First-principles data

Task: estimate the BSE on r²SCAN result for SbNOF6 (P2_1, no. 4).
Answer: linear dichroism of the O K edge 9.51 Mb and depth of the O K edge's first peak under the conduction band by the Bethe-Salpeter equation 7.8 eV

Task: estimate the BSE on r²SCAN result for CaAg2(O2)Br2 (C2/m, no. 12).
Answer: linear dichroism of the O K edge 14.04 Mb and depth of the O K edge's first peak under the conduction band by the Bethe-Salpeter equation 2.0 eV

Task: estimate the BSE on r²SCAN result for K3(O2)Br (P4/mmm).
Answer: linear dichroism of the O K edge 16.36 Mb and depth of the O K edge's first peak under the conduction band by the Bethe-Salpeter equation 3.0 eV

Task: estimate the BSE on r²SCAN result for tantalum oxytribromide (P2_1/m, no. 11).
Answer: linear dichroism of the O K edge 5.43 Mb and depth of the O K edge's first peak under the conduction band by the Bethe-Salpeter equation 1.1 eV

Q: What does BSE on r²SCAN give for nitrosonium hexafluorophosphate (P-1, no. 2)?
A: The linear dichroism of the O K edge is 15.58 Mb and the depth of the O K edge's first peak under the conduction band by the Bethe-Salpeter equation is 8.0 eV.

Q: What does BSE on r²SCAN give for CsNaY3(O2)F9 (Amm2, no. 38)?
A: The linear dichroism of the O K edge is 17.31 Mb and the depth of the O K edge's first peak under the conduction band by the Bethe-Salpeter equation is 5.7 eV.

Q: What does BSE on r²SCAN give for Ca4(O2)F6 (Cmmm, no. 65)?
A: The linear dichroism of the O K edge is 14.97 Mb and the depth of the O K edge's first peak under the conduction band by the Bethe-Salpeter equation is 5.3 eV.

Task: estimate the BSE on r²SCAN result for Cs2Nb(O2)F5 (Fmm2, no. 42).
Answer: linear dichroism of the O K edge 14.93 Mb and depth of the O K edge's first peak under the conduction band by the Bethe-Salpeter equation 4.2 eV